compound & symmetry & method & calculated energy gap [eV] \\
\hline
Sr3Pt & P6322 & HSE06 hybrid DFT & 0.00 \\